Computed values

Compound & Space group & Case & Theory & Remark & net magnetization [Bohr magnetons per atom] \\
\hline
B31 MnP(0 0 1) slab & - & film thickness 8.8 Å & PBEsol & - & 0.9 \\
D03 PrMg3 & - & - & SCAN & not the ground state & 0.6 \\
cubic Ag2Ru & Fm-3m & - & PBE & - & 0.6 \\
CoZn & P6/mmm & (10-10) surface, 11.3 Å film & revPBE & - & 0.7 \\
RhMn & - & (110) film, thickness ~8 Å, Ti replacing the outermost Mn atoms & PBEsol & - & 1.0 \\
MnTiI6 & R3 & sheet, 1 layer & LDA & - & 0.6 \\
TiVO4 & P-421m & - & r2SCAN+rVV10 & - & 0.2 \\
cubic Co3Fe & Pm-3m & - & LDA & - & 1.8 \\
MoOS & F-43m & (110) surface, 9.8 Å film & PBE & doubtful: the cells may differ in a second way, such as a distortion that only some of them made, so their differences needn't come from the stated change & 0.4 \\
orthorhombic FeRuCTe & Pmn2_1 & sheet, 2L & PBE+D3(BJ) & - & 0.4 \\
trigonal AlRhCo(11-20) slab & P3m1 & film thickness 5.4 Å & AM05 & - & 0.6 \\
Hf3CrN4 & P4/mmm & - & HSE06 & - & 0.4 \\
orthorhombic CuNiO4(1 1 0) slab & Imma & film thickness 6.0 Å & r²SCAN & - & 0.2 \\
orthorhombic Ta2VScO8 & Imm2 & - & SCAN & - & 0.2 \\
trigonal ZnCoOS & P3m1 & - & PBEsol & - & 0.7 \\
tetragonal Ni2CdO4 & I4_1/amd & - & PBE & - & 0.3 \\
cubic MnCs2F6 & Fm-3m & - & PBE & - & 0.3 \\
rhombohedral GeCr2SiTe6 & R3 & sheet, 1 monolayer & r²SCAN & - & 0.6 \\
orthorhombic Al3CoTaTi(0 1 0) slab & Amm2 & film thickness 7.5 Å & LDA & - & 0.0 \\
orthorhombic Cu2Co3(0 0 1) slab & Immm & film thickness 19.0 Å & vdW-DF-cx & - & 1.0 \\
CoO & - & (001) film, thickness ~12 Å, Mn replacing the outermost Co atoms & PBEsol & - & 1.7 \\
monoclinic NbTaCoO6 & Cm & - & PBE & - & 0.3 \\
bcc Fe(1 1 0) slab & - & film thickness 9.8 Å & PBE & - & 2.4 \\
orthorhombic Ni3Fe2(0 0 1) slab & Immm & film thickness 6.3 Å & PBE & - & 1.6 \\